DFT results

Within optB88-vdW, Mo₂Se₃Te (space group P-6m2, hexagonal) (P3m1 chemical order, 15% hetero-pairs) (remark: doubtful: it includes the strain energy of another functional's geometry) is found to have an energy relative to the P3m1 ordering with 6% unlike pairs of 1.099 meV atom⁻¹. Within PBE+D3(BJ), W₂Se₃Te (space group P3m1, trigonal) (P3m1 chemical order, 24% hetero-pairs) is found to have an energy relative to the P3m1 ordering with 6% unlike pairs of 0.001 meV atom⁻¹.